With PBEsol, we obtain for the (11-20) trigonal GaAl2AsSb2 surface in P3m1 (8.6 Å film) an electron affinity χ of 4.0 eV. With LAK, we obtain for the (11-20) trigonal GaAlP2 surface in P3m1 (9.7 Å film) an electron affinity χ of 3.7 eV.